Q: What does LDA give for ZrSnSe4 (space group #164)?
A: The calculated energy gap is 0.23 eV.